a free-standing (001) film of 6 cation layers cut from polar orthorhombic (Pca21) HfO2, polar axis c, with 1 × (O replaced by NH) on each face per 26 Å² cell, faces named by its polarization as cut
functional: r2SCAN on r2SCAN+rVV10 geometries
remark: not checked against measurements; the film left that phase as it relaxed, and what it became depends on the search
excess energy normalised to surface area, averaged over both sides, taking the crystal and free NH3 and H2O at 0 K as zero: 2.260 J/m²
excess energy over the bulk monoclinic (P21/c) polymorph and free NH3 and H2O molecules at 0 K: 677.5 meV per cation

unsupported (111) nanosheet of 5 cation layers taken from the cubic P-43m polymorph of ZrO2, with 2 × (O replaced by 2 F) on each face per 45 Å² cell
functional: r2SCAN+rVV10
remark: not checked against measurements; the film left that phase as it relaxed, and what it became depends on the search
excess energy normalised to surface area, averaged over both sides, taking the crystal and free HF and H2O at 0 K as zero: -0.255 J/m²
excess energy over the bulk monoclinic (P21/c) polymorph and free HF and H2O molecules at 0 K: 16.6 meV per cation
unsigned vacuum potential jump ΔV_vac between opposite faces: 0.00 eV